First-principles data

Task: estimate the transition-state theory on r²SCAN+rVV10 (no better than guessing on published processes) result for the initial uptake of (1-ethyl-1,4-cyclohexadiene)(ethylbenzene)ruthenium after the inhibitor butylphosphonic acid (100 Pa; a full layer wherever it stays) on bare Ru(0001) versus methylated amorphous SiO2 (a model of SiOCH), with 2.8 Si-CH3 and 1.4 OH per nm² (precursor at 10 Pa) (remark: this method missed its lab check on sticking probabilities; first steps on ideal surfaces, not a film's selectivity; one patch of a glass that a learned potential made; the limits are for a further step that takes 1 s or no time; the slab may have a lower form; this approach missed its lab check on selectivity; uptake on Ru(0001) may be too low; uptake on SiOCH may be too low).
Answer: lower bound on the uptake rate on Ru(0001) relative to that on SiOCH at 150 °C, as log10 -59.1, lower bound on the uptake rate on Ru(0001) relative to that on SiOCH at 250 °C, as log10 -47.4, upper bound for the uptake rate on Ru(0001) relative to that on SiOCH, as log10, at 150 °C -56.1 and upper bound for the uptake rate on Ru(0001) relative to that on SiOCH, as log10, at 250 °C -42.4